| formula | case | functional | remark | (+1/0) charge transition level above the a-La₂O₃ VBM [eV] | (0/-1) charge transition level above the a-La₂O₃ VBM [eV] |
|---|---|---|---|---|---|
| missing O atom with N added, near the boundary of amorphous La₂O₃ on amorphous SiO₂ | a-La₂O₃ side of interface 1, d = 0.5 Å | HSE | one site in one model; a metastable level; this method missed its lab check | 2.35 | 1.65 |